Simulation summary

* WReSe2Te2 (space group P-6m2, no. 187): r²SCAN DOS near EF (about ±0.2 eV) 0.465 states/eV per atom
* HfWCSi (space group R3m, no. 160), (0001) plane strained biaxially by -1%: GGA-PBEsol DOS near EF (about ±0.2 eV) 0.498 states/eV per atom, average band velocity magnitude at EF 3.980 10⁵ m/s, strain energy 2.018 meV atom⁻¹, mean in-plane stress σ∥ (positive = tensile) -2.089 GPa
* GeC (space group P-6m2, no. 187): LDA DOS near EF (about ±0.2 eV) 0.377 states/eV per atom, average band velocity magnitude at EF 9.913 10⁵ m/s
* AgCu2Sn (space group Fm-3m, no. 225): r²SCAN+rVV10 DOS near EF (about ±0.2 eV) 0.213 states/eV per atom, average band velocity magnitude at EF 12.68 10⁵ m/s
* Ni4SiGe (space group P-6m2, no. 187): RPBE DOS near EF (about ±0.2 eV) 0.620 states/eV per atom
* PdVGeSi (space group Pm, no. 6): GGA-PBEsol DOS near EF (about ±0.2 eV) 0.566 states/eV per atom
* MgCoO2 (space group P4/mmm, no. 123): GGA-PBEsol DOS near EF (about ±0.2 eV) 0.709 states/eV per atom, average band velocity magnitude at EF 2.634 10⁵ m/s, degree of spin polarisation around EF -73.63 %, maximum atom-resolved spin moment 1.365 μB
* YAu2Cd (space group Fm-3m), on the lattice of YAu2In: r²SCAN DOS near EF (about ±0.2 eV) 0.504 states/eV per atom, average band velocity magnitude at EF 7.725 10⁵ m/s
* Cu3NiAl4 (space group R3): r²SCAN+rVV10 DOS near EF (about ±0.2 eV) 0.225 states/eV per atom
* TaNb3As2P2 (space group Cm, no. 8): r²SCAN DOS near EF (about ±0.2 eV) 0.152 states/eV per atom
* WRe (space group P3m1), at 16 GPa: GGA-PBE DOS near EF (about ±0.2 eV) 0.883 states/eV per atom, enthalpy difference with respect to the CsCl-type structure 143.5 meV atom⁻¹
* CoNi2Sn6 (space group I4/mmm, no. 139): GGA-PBEsol DOS near EF (about ±0.2 eV) 0.429 states/eV per atom
* TiHf2Si6 (space group C222), on the lattice of TiTa2Si6: LDA DOS near EF (about ±0.2 eV) 0.371 states/eV per atom
* Mg2CdWTe6 (space group Fm-3m, no. 225): LDA DOS near EF (about ±0.2 eV) 1.012 states/eV per atom
* fcc Ca (space group Fm-3m, no. 225): GGA-PBE DOS near EF (about ±0.2 eV) 1.252 states/eV per atom, isotropically averaged Drude plasma energy 4.265 eV, direction-averaged ρλ 11.98 10⁻¹⁶ Ω m²
* Co2Ni2GeSi3 (space group Pm): GGA-PBEsol DOS near EF (about ±0.2 eV) 0.380 states/eV per atom
* NaCl-type ScP, 8 GPa: GGA-PBEsol DOS near EF (about ±0.2 eV) 0.133 states/eV per atom
* CoFe (space group R-3m), started as CuPt type: r²SCAN DOS near EF (about ±0.2 eV) 0.783 states/eV per atom, average band velocity magnitude at EF 3.479 10⁵ m/s, degree of spin polarisation around EF -67.37 %, maximum atom-resolved spin moment 2.843 μB; vs observed: Fe0.5Co0.5 (alloy): ordered moment 2.9 μB (for Fe, neutron diffraction)
* TaS2, sheet: PW91 DOS near EF (about ±0.2 eV) 0.515 states/eV per atom
* A15 Nb3Ge: RPBE DOS near EF (about ±0.2 eV) 1.366 states/eV per atom
* alpha-BiFeO3, (0001) plane strained biaxially by -3%: SCAN (remark: not the ground state) DOS near EF (about ±0.2 eV) 0.244 states/eV per atom, degree of spin polarisation around EF -18.56 %, maximum atom-resolved spin moment 4.105 μB; vs observed: unstrained BiFeO3 (perovskite, R3c): ordered moment 3.7 μB (for Fe, neutron diffraction)
* InFeNP (space group Pmm2), -3% biaxial strain in the (001) plane: GGA-PBEsol (remark: doubtful) DOS near EF (about ±0.2 eV) 0.540 states/eV per atom, strain energy 21.18 meV atom⁻¹
* NbWSe2Te2 (space group P-6m2, no. 187), uniaxial strain ε = -0.5% along [11-20]: rev-vdW-DF2 DOS near EF (about ±0.2 eV) 0.593 states/eV per atom, strain energy 0.284 meV atom⁻¹, uniaxial stress (tension positive) -0.650 GPa
* Fe2PtNi (space group Pmmm, no. 47): r²SCAN DOS near EF (about ±0.2 eV) 0.572 states/eV per atom, average band velocity magnitude at EF 4.828 10⁵ m/s, degree of spin polarisation around EF -50.82 %, maximum atom-resolved spin moment 3.015 μB
* NaMg4Sc (space group F-43m, no. 216): GGA-PBE DOS near EF (about ±0.2 eV) 0.868 states/eV per atom
* B2Al2N3P (space group Pmm2): revPBE DOS near EF (about ±0.2 eV) 0.169 states/eV per atom
* Co3Ge2 (space group P-6m2), -0.75% uniaxial strain along [0001]: optB88-vdW DOS near EF (about ±0.2 eV) 0.861 states/eV per atom, degree of spin polarisation around EF -24.58 %, maximum atom-resolved spin moment 0.760 μB
* Pd2Ni2SiGe3 (space group Pm, no. 6), (001) biaxial strain, ε∥ = -3%, ε⊥ = 0: GGA-PBE DOS near EF (about ±0.2 eV) 0.324 states/eV per atom, strain energy 29.27 meV atom⁻¹, mean in-plane stress σ∥ (positive = tensile) -10.89 GPa
* HfVTiN3 (space group P3m1, no. 156): GGA-PBE DOS near EF (about ±0.2 eV) 0.478 states/eV per atom
* MoReS4 (space group P-6m2, no. 187), 2 GPa: rev-vdW-DF2 DOS near EF (about ±0.2 eV) 0.563 states/eV per atom, maximum atom-resolved spin moment 0.000 μB
* Ga3N2Sb (space group P3m1, no. 156), (0001) plane strained biaxially by +0.75%: rev-vdW-DF2 (remark: doubtful: the k-mesh, or the interpolation on it, may be too coarse) DOS near EF (about ±0.2 eV) 0.189 states/eV per atom
* LaYTe6 (space group Amm2, no. 38), (001) plane strained biaxially by +0.8%: PBE+D3(BJ) (remark: doubtful) DOS near EF (about ±0.2 eV) 0.271 states/eV per atom